First-principles data

When a Mo_Al center in w-aluminum nitride (charge -1, spin 2, about C1 symmetry, nucleus: Al with 4 N at 1.86 to 1.91 Å, 3.13 Å from the atom with the most spin) is calculated with DD-PBE0 on HSE06 geometries (remark: the sign means little, as η is near 1), the quadrupole coupling constant CQ(²⁷Al) is -3.57 MHz.
When a surface N atom (bonded to 2 H, and to Si of the adsorbate; donating an H bond to N; 1.3 Å above the adsorbate-free surface's top heavy atom) beside reacted Si2H6 (split into H5NSi (with NH2 from the slab, with no bond to the surface) and SiH3 (on Si)) on Si(100)-(2×1), with one NH2 and one H on each dimer, and every NH2 on the same side of the row (coverage 0.85 per nm²) is calculated with PBEsol ΔSCF on r²SCAN+rVV10 geometries (remark: its lab check passed, but had no case like this; other products may be lower), the N 1s core ionization energy (relative to the vacuum level of the surface with no adsorbate, calibrated using one experimental peak) is 402.37 eV.
When the aqueous oxidation of the Si-Sn bond of SiH2(OH)-SnH3 (a cluster model of SiGeSn) by HO2⁻ (3 further explicit waters, etchant at 1 mol/L, multistep oxidation) is calculated with LC-ωPBE-D3(BJ)/SMD//B3LYP-D4 (remark: this method missed its lab check), the Gibbs free energy change for forming the intermediate adduct from the separated reactants at 25 °C is 11.0 kJ mol⁻¹ and the free energy of the second transition state (formation of the Sn-O bond, cleavage of the Si-Sn and O-O bonds and hydrogen transfer) with respect to the isolated reactants at 25 °C is 31.6 kJ mol⁻¹.
When an excess Bi atom in non-crystalline Ni55W45 (largest-void insertion with ionic relaxation, mean of the per-site values) is calculated with PBEsol on r²SCAN geometries (remark: not checked against measurements; a learned potential made the glass; other atoms move most in some hops), the solution energy at the transition state of the lowest-barrier hop (bulk Bi reference) is 3.97 eV.
We ran B3LYP-D4/C-PCM on the second transition state in the aqueous oxidation of the Si-C bond of Si(OH)F2-CH2SiH3 (a cluster model of SiC or SiCO) by H2O2 with F⁻ (3 further explicit waters, etchant at 1 mol/L, its parts already together, multistep oxidation; at this point: Si-O forms and 3 H transfers) and found that its Si(central)–C(leaving) bond length is 1.924 Å, its magnitude of the unstable-mode frequency is 777 1/cm, its forming Si–O bond distance is 1.874 Å and its entering group–reaction centre–leaving group angle is 87 deg.
When O interstitial in 3:1:1 (In:Ga:Zn) amorphous In-Ga-Zn oxide (at a site where it rests at charge 0 as a peroxide ion, with O bonded to Zn at 1.97 Å, Ga at 2.04 Å, and O bonded to In at 2.09 Å, In at 2.19 Å, Fermi level at the conduction band minimum, against ½O2) is calculated with DD-PBE0 (remark: a learned potential made the glass; not checked against measurements, and a related check on crystals missed; a single hole may be bound too weakly; one site in one model; includes a lasting rearrangement of the glass), the formation energy of the defect in the -1 charge state is 0.56 eV.
We ran HSE06 on r²SCAN geometries on an O atom (bonded to 2 In and 2 Zn; 3.99 Å from the defect) at an O vacancy with one H 2.3 Å away (charge -1; as H on metal; the missing O was bonded to 1 In, 2 Ga and 1 Zn; the metals nearest to the vacant site are Ga at 1.6 Å, In at 1.7 Å, Ga at 2.5 Å, Zn at 2.6 Å and In at 3.7 Å) in a-In–Ga–Zn–O with cation ratio In:Ga:Zn = 1:2:1 (remark: such values missed their lab check; a learned potential made the glass; metals trap two of the electrons, and in HSE06 such forms are almost never as stable as charge +1) and found that its electric quadrupole coupling constant C_Q of the O-17 nucleus is -1.78 MHz.
When a C atom (bonded to 2 H, N and C) of intact adsorbed BuNH2 on clean W(110) surface (θ = 0.88 nm⁻²) is calculated with PBEsol ΔSCF on r²SCAN+rVV10 geometries (remark: its lab check passed, but had no case like this), the C 1s binding energy (referenced to the Fermi level, calibrated to one measured line) is 285.92 eV.
When heavily silicon-doped AlP (F-43m, 1.5×10²¹ dopant atoms/cm³ on 6.25% of the aluminum sites) (without spin-orbit coupling, periodic arrangement of neutral dopant atoms, undoped bulk r2SCAN cell dimensions) is calculated with r²SCAN (remark: not checked against measurements), the EF − E_CBM of the pure host at equal electron concentration with a homogeneous compensating background charge is 0.521 eV.
When an ordered monolayer of the alcohol C18H38O (R-OH → RO* + ½ H2, R = octadecyl) on bare Ir(111) surface (molecular coverage 4.49 nm⁻², 2 per periodic cell) is calculated with optB88-vdW on rev-vdW-DF2 geometries (remark: this kind of calculation missed its lab check; such changes were mostly too negative; noisy by about 0.05 eV), the coating-induced work function change is -1.66 eV.
When the gas-phase reaction CoCp(CO)2 + Si(OH)(OSiH3)3 → Co(OH)(CO)2 + Si(OSiH3)3(cyclo[CHCHCHCHCH]) (second reactant: a molecular model of a lone silanol; surface modeled: silica) is calculated with transition-state theory with Eckart tunneling on ωB97M-V//ωB97X-D3(BJ) (remark: not checked against measurements; another of the model's groups binds in the highest saddle, which may lie too low; needs a change of spin, so may be far slower; another path, which needs no crossing of spins, may set the rate), the log_10 P_rxn per collision (triplet PES, T = 100 °C, high-pressure limit) is -28.7, the log_10 P_rxn per collision (triplet PES, T = 200 °C, high-pressure limit) is -23.3, the log_10 P_rxn per collision (triplet PES, T = 300 °C, high-pressure limit) is -20.4 and the log_10 P_rxn per collision (triplet PES, T = 400 °C, high-pressure limit) is -18.4.
When a freestanding ZnO thin film with (110) surfaces and 10 cation layers derived from the Fm-3m rocksalt structure (2×2 supercell, 5 H2O adsorbed on each surface per 51 Å² cell) is calculated with r²SCAN+rVV10 (remark: not checked against measurements), the diagonal component of the surface stress tensor along the 6.02 Å cell edge (tension positive) is -2.48 N/m, the surface stress in the in-plane direction orthogonal to the 6.02 Å edge of the surface cell (positive values tensile) is -1.57 N/m and the surface shear stress magnitude along the 6.02 Å cell vector is 0.41 N/m.
We ran vdW-DF2 on PH3 on pristine β-Mo2N-type tetragonal W2N(001) (coverage 0.68 per nm², reacted: split into P (on W) and 3 × H (on W), 3 P-H bonds opened) (remark: the same calculation in r2SCAN+rVV10 missed its lab check; the surface is metastable, as it has a lower form; other products may be lower) and found that its reactive adsorption energy from the gas (negative if exothermic) is -2.84 eV.
When RhCl(PF3)2* dissociation to Rh(PF3)2* + Cl* on CH3/Rh(111) with 6.4 CH3 species/nm² (1.57 nm² surface supercell) is calculated with harmonic transition-state theory on optB88-vdW//rev-vdW-DF2 (remark: the same calculation in rev-vdW-DF2 missed its lab check on clean surfaces' barriers; the saddle has no imaginary mode on a rigid slab; any barrier to entering the layer is left out; may be too fast, as any rise to the separated fragments isn't counted), the log10 of the unblocked reaction probability per gas-surface encounter at 300 °C (no blocking by the layer) is 0.0.
When the gas-phase addition W((CH3)3CN)2(N(CH3)2)2 + HCl → W((CH3)3CNH)((CH3)3CN)(N(CH3)2)2Cl is calculated with ωB97M-V//ωB97X-D3(BJ), the Eckart tunnelling correction κ for the highest-energy TS at 100 °C is 1, the Eckart tunnelling correction κ for the highest-energy TS at 200 °C is 1, the Eckart tunnelling correction κ for the highest-energy TS at 300 °C is 1 and the Eckart tunnelling correction κ for the highest-energy TS at 400 °C is 1.
When a Si atom (bonded to 2 N and 2 C) of intact adsorbed SiMe2(NMe2)2 on clean Cu(100) surface (θ = 0.99 nm⁻²) is calculated with PBEsol ΔSCF on r²SCAN+rVV10 geometries (remark: its lab check passed, but had no case like this; the hole is probably overscreened in this small cell), the Si 2p3/2 binding energy (referenced to the Fermi level, calibrated to one measured line) is 101.83 eV.